## a-InZnO (In:Zn = 1:2), O atom (of a hydroxyl; neighbours In at 2.15 Å (which has 6 O), In at 2.16 Å (5 O); H at 1.005 Å; 1.01 Å from the defect) at interstitial H (charge +1; as a hydroxyl; nearest metals Zn at 2.2 Å, In at 2.5 Å, In at 2.7 Å, Zn at 2.8 Å and Zn at 2.9 Å)
LAK ΔSCF on r²SCAN geometries results
remark: a learned potential made the glass; without the cell's charged background, about 0.2 eV higher per unit of positive charge
O 1s core-level binding energy shift relative to the O average in the defect-free film: 0.91 eV

## amorphous Al2O3 on amorphous InGaZnO4, O atom (bonded to 1 H at 0.97 Å and 2 In at 2.15 to 2.22 Å; bonded to the added H; 6.9 Å into the amorphous InGaZnO4 from the interface) at W on Ga's site with added H (charge +4; 6.7 Å into the amorphous InGaZnO4 from the interface) in a stack
r²SCAN ΔSCF on HSE06 geometries results
remark: atoms' shifts narrowly missed their lab check; one small model of the interface; includes a wider rearrangement of the stack
O 1s core-electron binding energy shift (ΔCEBE), zeroed at the interior average of the amorphous InGaZnO<sub>4</sub> film without the defect: 2.07 eV

## amorphous Ga-Zn oxide (Ga:Zn = 1:2), O atom (neighbours Ga at 1.83 Å (which has 4 O), Ga at 1.89 Å (4 O), Zn at 1.93 Å (4 O)), defect-free, quenched sample 3
HSE06 ΔSCF on r²SCAN geometries results
remark: not checked against measurements; a learned potential made the glass
O 1s core-level binding energy shift relative to the O average in the defect-free film: -0.09 eV

## non-crystalline Al<sub>2</sub>O<sub>3</sub> layer over a non-crystalline SiO<sub>2</sub> underlayer, O atom (bonded to 2 Al at 1.68 to 1.70 Å with an angle of 164°; 3.0 Å from the defect's centre; 4.8 Å into the amorphous Al2O3 from the interface) at an O vacancy with added 2 H (charge 0; 2.2 Å into the amorphous Al2O3 from the interface) in a stack
PBEsol ΔSCF on HSE06 geometries results
remark: atoms' shifts narrowly missed their lab check; one small model of the interface
O 1s core-level shift relative to the same atom in the defect-free structure: -0.08 eV
initial-state O 1s binding energy shift relative to the same atom in the defect-free structure: -0.03 eV
final-state relaxation contribution to the O 1s BE shift vs. the same atom with no defect: -0.05 eV

## bare, unpassivated (101) surface of the anatase polymorph of TiO<sub>2</sub>, O atom (bonded to C) of intact adsorbed CoCp(CO)2, surface coverage 0.86 nm⁻²
PBEsol ΔSCF on r²SCAN+rVV10 geometries results
remark: not checked against measurements
core-level O 1s binding-energy shift (relative to O bonded to C in gaseous CoCp(CO)2): -0.21 eV

## a-InGaO (In:Ga = 1:5), O atom (neighbours Ga at 1.86 Å (which has 4 O), Ga at 1.93 Å (5 O), In at 2.06 Å (5 O); 3.76 Å from the defect) at an O vacancy (charge 0; the missing O was bonded to 3 Ga; nearest metals Ga at 1.5 Å, Ga at 1.6 Å, Ga at 2.3 Å, In at 3.5 Å and Ga at 3.7 Å)
r²SCAN ΔSCF results
remark: not checked against measurements; a learned potential made the glass
O 1s core-level binding energy shift relative to the O average in the defect-free film: -0.27 eV

## m-zirconia, nearest-neighbor La<sub>Zr</sub>–V<sub>O</sub> pair, charge -1, on the O site with 3 Zr at 2.05 to 2.16 Å, atom: O with 2 Zr at 1.99 to 2.10 Å and 1 La at 2.25 Å, 2.3 Å from the defect
r²SCAN ΔSCF results
remark: such values missed their lab check
ΔE<sub>B</sub>(O 1s) relative to the same site in the perfect lattice: -0.50 eV
O 1s XPS chemical shift vs. the mean of all oxygen sites in the defect-free crystal: -0.73 eV
initial-state contribution to the O 1s core-level shift relative to the same site in the perfect crystal: -0.51 eV
final-state term of the O 1s CLS (referenced to the equivalent site in the defect-free bulk): 0.01 eV

## beta-gallium oxide, nearest-neighbor Zr<sub>Ga</sub>–V<sub>Ga</sub> pair, charge -2, on the Ga site with 4 O at 1.84 to 1.87 Å, atom: O with 2 Ga at 1.96 Å and 1 Zr at 2.05 Å, 2.0 Å from the defect
PBEsol ΔSCF on r²SCAN geometries results
remark: such values missed their lab check
ΔE<sub>B</sub>(O 1s) relative to the same site in the perfect lattice: -1.18 eV
O 1s XPS chemical shift vs. the mean of all oxygen sites in the defect-free crystal: -1.40 eV

## Hf0.5Zr0.5O2/SiO2 on Si(001), O atom (bonded to 1 Si at 1.63 Å and 1 Zr at 1.94 Å with an angle of 130°; 3.1 Å from the defect's centre; 2.2 Å into the amorphous SiO2 from the SiO2/Hf0.5Zr0.5O2 interface nearest the channel's lower face) at interstitial H (charge -1; 2.5 Å into the amorphous SiO2 from the SiO2/Hf0.5Zr0.5O2 interface nearest the channel's lower face) in a stack
r²SCAN ΔSCF on HSE06 geometries results
remark: atoms' shifts narrowly missed their lab check; one small model of the interface; atoms move off their sites; a final state kept from drawing electrons into an empty level
O 1s core-level shift relative to the same atom in the defect-free structure: 0.03 eV

## α-cristobalite SiO<sub>2</sub>(101) surface with 4.9 single silanol groups per nm², O atom (in C12H29O4Zr; bonded to C and Zr; one of 3 alike) of reacted Zr(OiPr)4 (turned into C12H29O4Zr (with H from the slab, on O)), surface coverage 0.61 nm⁻²
HSE06 ΔSCF on r²SCAN+rVV10 geometries results
remark: not checked against measurements; other products may be lower
core-level O 1s binding-energy shift (relative to O bonded to C and Zr in gaseous Zr(OiPr)4): -0.51 eV

## h-boron nitride in P6<sub>3</sub>/mmc, nearest-neighbor B<sub>N</sub>–O<sub>N</sub> pair, at the measured lattice, charge +1, atom: O with 3 B at 1.46 to 1.52 Å, part of the defect
HSE06 ΔSCF on r²SCAN geometries results
remark: such values missed their lab check
ΔE<sub>B</sub>(O 1s) relative to O_N (q = +1): -0.34 eV

## rhombohedral perovskite lanthanum aluminate, Sn<sub>Al</sub>, charge -1, atom: O with 1 Al at 1.80 Å, 1 Sn at 2.18 Å and 3 La at 2.28 to 3.23 Å, 2.2 Å from the defect
r²SCAN ΔSCF results
remark: such values missed their lab check
O 1s XPS chemical shift relative to the defect-free host: -1.06 eV
O 1s BE shift due to initial-state effects, relative to the perfect lattice: -0.72 eV
screening contribution to the O 1s binding-energy shift with respect to the pristine crystal: -0.34 eV

## monoclinic hafnium oxide, nearest-neighbor La<sub>Hf</sub>–V<sub>O</sub> pair, charge -1, on the O site with 3 Hf at 2.04 to 2.14 Å, atom: O with 2 Hf at 1.98 to 2.08 Å and 1 La at 2.24 Å, 2.2 Å from the defect
PBEsol ΔSCF on r²SCAN geometries results
remark: such values missed their lab check
ΔE<sub>B</sub>(O 1s) relative to the same site in the perfect lattice: -0.57 eV
O 1s XPS chemical shift vs. the mean of all oxygen sites in the defect-free crystal: -0.81 eV

## Co(0001) (clean surface), O atom (bonded to S) of intact adsorbed MeSO3H, surface coverage 1.19 nm⁻²
r²SCAN ΔSCF on r²SCAN+rVV10 geometries results
remark: not checked against measurements; at best metastable, as a reacted form is lower
core-level O 1s binding-energy shift (relative to O bonded to S in gaseous MeSO3H, after adding the adsorbate-free surface's work function): -1.20 eV
initial-state part of the O 1s shift (relative to O bonded to S in gaseous MeSO3H, after adding the adsorbate-free surface's work function): 0.65 eV
final-state (screening) part of the O 1s shift (relative to O bonded to S in gaseous MeSO3H, after adding the adsorbate-free surface's work function): -1.85 eV

## a-In–Ga–Zn–O with cation ratio In:Ga:Zn = 2:1:2, O atom (neighbours Zn at 1.86 Å (which has 4 O), Zn at 1.92 Å (4 O), In at 1.99 Å (4 O); 2.61 Å from the defect) at interstitial H (charge -1; as H on metal; nearest metals Zn at 1.7 Å, Zn at 1.8 Å, In at 3.0 Å, Ga at 3.0 Å and In at 3.2 Å)
r²SCAN ΔSCF results
remark: not checked against measurements; a learned potential made the glass; usually not the lowest form at this charge; without the cell's charged background, about 0.2 eV higher per unit of positive charge
O 1s core-level binding energy shift relative to the O average in the defect-free film: -0.10 eV

## amorphous Al2O3 on amorphous In3GaZn2O8, O atom (bonded to 1 H at 1.00 Å, 1 Zn at 2.00 Å and 2 In at 2.12 to 2.49 Å; bonded to the added H; 6.6 Å into the amorphous In3GaZn2O8 from the other interface) at W on In's site with added H (charge +3; spin moment 1 μB; 7.0 Å into the amorphous In3GaZn2O8 from the interface) in a stack
HSE06 ΔSCF results
remark: atoms' shifts narrowly missed their lab check; one small model of the interface; the mean of any spin-split line; includes a wider rearrangement of the stack
O 1s core-electron binding energy shift (ΔCEBE), zeroed at the interior average of the amorphous In<sub>3</sub>GaZn<sub>2</sub>O<sub>8</sub> film without the defect: 2.27 eV

## magnesium oxide (MgO), nearest-neighbor Ga<sub>Mg</sub>–V<sub>O</sub> pair, charge +1, atom: O with 5 Mg at 2.09 to 2.12 Å and 1 Ga at 2.13 Å, 2.1 Å from the defect
r²SCAN ΔSCF results
remark: such values missed their lab check
O 1s XPS chemical shift relative to the defect-free host: 0.31 eV
O 1s BE shift due to initial-state effects, relative to the perfect lattice: 0.74 eV
screening contribution to the O 1s binding-energy shift with respect to the pristine crystal: -0.43 eV

## non-crystalline In<sub>2</sub>O<sub>3</sub>, O atom (of a hydroxyl; neighbours In at 2.34 Å (which has 6 O), In at 2.37 Å (6 O), In at 2.38 Å (5 O), In at 2.48 Å (6 O); H at 0.983 Å; 0.98 Å from the defect) at interstitial H (charge -1; as a hydroxyl; nearest metals In at 2.4 Å, In at 2.6 Å, In at 2.6 Å, In at 2.9 Å and In at 2.9 Å)
LAK ΔSCF on r²SCAN geometries results
remark: a learned potential made the glass; it may ionize in a larger cell; metals trap two of the electrons, and in HSE06 such forms are almost never as stable as charge +1; includes a lasting rearrangement of the glass; without the cell's charged background, about 0.2 eV higher per unit of positive charge
O 1s core-level binding energy shift relative to the O average in the defect-free film: 1.23 eV

## hydroxylated hexagonal La<sub>2</sub>O<sub>3</sub>(0001) with a surface OH concentration of 10.0 × 10¹⁴ cm⁻², surface O atom (bonded to H and 2 La, and to Al of the adsorbate; donating an H bond to O; 0.2 Å above the adsorbate-free surface's top heavy atom) beside the adsorbed product of the step O-H* + AlMe2Cl → O-AlMeCl* + CH4, surface coverage 0.83 nm⁻²
HSE06 ΔSCF on r²SCAN+rVV10 geometries results
remark: its lab check passed, but had no case like this; one of several forms of this termination; the surface is metastable, as it has a lower form; the substrate's O line converged slowly; the product may have lower forms; a little less sure, as it converged slowly
ΔE<sub>B</sub>(O 1s) relative to the substrate line: 3.16 eV

## a-GaZnO (Ga:Zn = 1:5), O atom (neighbours Zn at 1.92 Å (which has 4 O), Zn at 1.94 Å (4 O), Zn at 1.99 Å (4 O), Zn at 2.03 Å (4 O)), non-defective cell, melt-quench realization 6
HSE06 ΔSCF on r²SCAN geometries results
remark: not checked against measurements; a learned potential made the glass
O 1s core-level binding energy shift relative to the O average in the defect-free film: 0.40 eV

## hydroxylated wurtzite ZnO(10-10), with 3.0 terminal OH, 3.0 bridging OH and 3.0 H2O per nm², O atom (in CHO2; bonded to C, and to Zn of the surface) of reacted HCOOH (split into CHO2 (on Zn) and H (on O)), coverage 0.75 per nm²
PBEsol ΔSCF on r²SCAN+rVV10 geometries results
remark: not checked against measurements; other products may be lower
E<sub>B</sub>(O 1s) − E<sub>B</sub>(O 1s, O bonded to C in HCOOH gas): -2.42 eV

## o-Hf<sub>0.5</sub>Zr<sub>0.5</sub>O<sub>2</sub>(100) on a-SiO<sub>2</sub>, O atom (bonded to 2 Si at 1.60 to 1.67 Å with an angle of 119°; 4.6 Å from the defect's centre; 1.8 Å into the amorphous SiO2 from the interface) at an O vacancy with 2 La in place of Hf and Zr beside it (charge 0; 0.8 Å into the orthorhombic Hf0.5Zr0.5O2 from the interface) in a stack
PBEsol ΔSCF on HSE06 geometries results
remark: atoms' shifts narrowly missed their lab check; one small model of the interface; the alloy is an ordered stand-in; includes a wider rearrangement of the stack; atoms move off their sites; includes this model's interface dipole
O 1s core-level binding-energy shift relative to the mean line inside the defect-free orthorhombic Hf<sub>0.5</sub>Zr<sub>0.5</sub>O<sub>2</sub>: 1.95 eV
initial-state term of the O 1s binding-energy shift relative to the average line in the orthorhombic Hf<sub>0.5</sub>Zr<sub>0.5</sub>O<sub>2</sub> without the defect: 0.57 eV
final-state term of ΔE<sub>B</sub>(O 1s) relative to the mean E<sub>B</sub> inside defect-free orthorhombic Hf<sub>0.5</sub>Zr<sub>0.5</sub>O<sub>2</sub>: 1.38 eV

## alpha-Al2O3 in R-3c, La on Al's site next to interstitial O, charge 0, atom: O with 1 O at 1.44 Å, 1 Al at 1.73 Å and 1 La at 2.37 Å, part of the defect
r²SCAN ΔSCF results
remark: such values missed their lab check
O 1s XPS chemical shift relative to the defect-free host: 0.79 eV
O 1s BE shift due to initial-state effects, relative to the perfect lattice: 0.93 eV
screening contribution to the O 1s binding-energy shift with respect to the pristine crystal: -0.14 eV

## Al<sub>2</sub>O<sub>3</sub>/Si(001) stack, O atom (bonded to 3 Al at 1.83 to 1.85 Å; 2.3 Å from the defect's centre; 2.7 Å into the amorphous Al2O3 from the interface) at an O vacancy (charge 0; 2.8 Å into the amorphous Al2O3 from the interface) in a stack
r²SCAN ΔSCF on HSE06 geometries results
remark: atoms' shifts narrowly missed their lab check; one small model of the interface
O 1s core-level shift relative to the same atom in the defect-free structure: 0.21 eV